1. La4Ni3Sn8 (Pmm2): r2SCAN average QTAIM charge of La 1.46 e, average QTAIM charge of Ni -0.62 e, average QTAIM charge of Sn -0.49 e
2. Ba4ZrAs4 (P42/nmc): r2SCAN+rVV10 average QTAIM charge of Ba 1.33 e, average QTAIM charge of Zr 1.56 e, average QTAIM charge of As -1.72 e
3. C9H13Cl2N3O4PtS (P-1): r2SCAN+rVV10 average QTAIM charge of N -0.54 e, average QTAIM charge of H 0.21 e, average QTAIM charge of Pt 0.60 e, average QTAIM charge of C 0.12 e, average QTAIM charge of O -0.78 e, average QTAIM charge of S 1.40 e
4. TlYSe2 (R-3m): r2SCAN+rVV10 average QTAIM charge of Tl 0.58 e, average QTAIM charge of Y 1.95 e, average QTAIM charge of Se -1.26 e
5. vacancy-ordered double perovskite rubidium hexabromotitanate(IV): r2SCAN+rVV10 average QTAIM charge of Rb 0.87 e, average QTAIM charge of Ti 1.95 e, average QTAIM charge of Br -0.61 e
6. HfNiC (P-62m): r2SCAN average QTAIM charge of Hf 1.81 e, average QTAIM charge of Ni -0.17 e, average QTAIM charge of C -1.64 e
7. Si3As4 (P-43m): r2SCAN average QTAIM charge of Si 1.00 e, average QTAIM charge of As -0.75 e
8. MgPTe3 (R-3): r2SCAN+rVV10 average QTAIM charge of Mg 1.63 e, average QTAIM charge of P -0.17 e, average QTAIM charge of Te -0.49 e